{"formula": "GaN(0001) (initially 0.75 ML OH + 0.25 ML H2O filling the Ga top sites) with 8.6 Br atoms per nm² in place of OH", "case": "lateral cell area of 1.05 nm²", "xc": "r²SCAN+rVV10", "remark": "a rebuilt layer, which a real surface needn't reach; from a provisional projection; the polar slab has an unscreened field; the starting surface has a lower form", "average Ga-N back-bond ICOHP before surface modification (bonds that stay intact, surface Ga that receives 1 added Br) [eV]": -5.74, "ICOHP_avg,after of retained Ga–N back bonds for surface Ga coordinated by 1 added Br [eV]": -5.66}
{"formula": "NH2/NH-terminated β-Si3N4(10-10) (4.5/4.5 per nm²) after swapping 4.5 NH2 per nm² for F", "case": "lateral cell area of 1.32 nm²", "xc": "r²SCAN+rVV10", "remark": "from a provisional projection", "average Si-N back-bond ICOHP before surface modification (bonds that stay intact, surface Si that receives 1 added F) [eV]": -8.15, "ICOHP_avg,after of retained Si–N back bonds for surface Si coordinated by 1 added F [eV]": -8.35}